Simulation summary

r2SCAN+rVV10 gives SnPtS4 [P-3m1, trigonal] (biaxially strained by +2% in the (0001) plane) an electron effective mass of 0.44 m_0.

DFT (PBEsol) predicts that GaSc6InN8 [C2/m] has an electron effective mass of 0.27 m_0.

DFT (PBEsol) gives ScAlO3 (scandium aluminate) [R3c, rhombohedral] (remark: doubtful) an electron effective mass of 2.75 m_0.

DFT (LDA) gives Pb3SnTi2O9 [Cm, monoclinic] ([010] axis strained uniaxially by +0.5%) (remark: doubtful: the cell may not be fully relaxed) an electron effective mass of 1.21 m_0.

DFT (PBEsol) gives Al2TaNbS8 [C2, monoclinic] (biaxially strained by -3% in the (001) plane) an electron effective mass of 0.79 m_0.

revPBE gives Rb2Mg8YLuSb8 [C2/m, monoclinic] (under biaxial strain of +2% in the (001) plane, other dimensions fixed) an electron effective mass of 0.28 m_0.

DFT (PBEsol) gives InGa2YN4 [P3m1] an electron effective mass of 0.13 m_0.

DFT (PBE) predicts that Li4ScNbN4 [P2/m, monoclinic] ([100] axis strained uniaxially by -3%) has an electron effective mass of 0.62 m_0.

DFT (r2SCAN) predicts that SnGeHf2O8 [Cmm2, orthorhombic] has an electron effective mass of 0.42 m_0.

DFT (PBEsol) gives K2InBO4 [F-43m] an electron effective mass of 0.39 m_0.

DFT (PBE) gives In3Ga2AlN6 [Cm] (-1% uniaxial strain along [001]) an electron effective mass of 0.09 m_0.

DFT (PBE) gives MgHfO3 (magnesium hafnate) [I4/mcm, tetragonal] an electron effective mass of 0.32 m_0.

GFN1-xTB (tight binding) predicts that PbSi5N8 [Pm, monoclinic] (remark: doubtful) has an electron effective mass of 1.61 m_0.

rev-vdW-DF2 gives Mo3WTe8 [Imm2, orthorhombic] (biaxially strained by +2% in the (010) plane) (remark: doubtful) an electron effective mass of 0.80 m_0.

DFT (PBE) gives Pb2HfTiO6 [P4mm] (-1.5% biaxial strain in the (100) plane) an electron effective mass of 0.52 m_0.

DFT (LDA) gives NaLaSn2O6 [Fm-3m, cubic] (5 GPa) an electron effective mass of 0.25 m_0.

DFT (PBE) gives ZrTi3O8 [Cm, monoclinic] (remark: doubtful) an electron effective mass of 2.26 m_0.

DFT (r2SCAN) predicts that Pb2HfSnO6 [P4/mmm] (on the lattice of Pb2TiSnO6) (remark: doubtful) has an electron effective mass of 0.28 m_0.

DFT (PBE) predicts that Al2PSb [R3m] (-3% uniaxial strain along [0001]) has an electron effective mass of 0.16 m_0.

GLLB-SC predicts that MgCd2ZnTe4 [Pm] (at 4.5 GPa) has an electron effective mass of 0.14 m_0.

DFT (PBEsol) predicts that moissanite-6H (silicon carbide) (under biaxial strain of +2.4% in the (11-20) plane, other dimensions fixed) has an electron effective mass of 0.50 m_0. Experiment gives unstrained SiC (6H, P63mc) an electron mass of 0.61 m_e.

DFT (r2SCAN) gives In2Ge2O5 [P-3m1, trigonal] an electron effective mass of 0.21 m_0.

optB88-vdW predicts that monoclinic hafnia [P2_1/c, monoclinic] (under +5.4% shear between [001] and [010]) has an electron effective mass of 1.57 m_0.

DFT (PBEsol) gives K3TaO8 [I-42m, tetragonal] (biaxially strained by -1.5% in the (001) plane) an electron effective mass of 1.51 m_0.